Calculated properties

Within RPBE, Ta at the Σ7(321)[1̄11] symmetric tilt GB in bcc Mo (1.08 solute atoms per nm²) (remark: the same calculation in r2SCAN missed its lab check) is found to have an E_seg at the most stable site (reference: most stable site in bulk Mo, negative = bound) of -0.16 eV.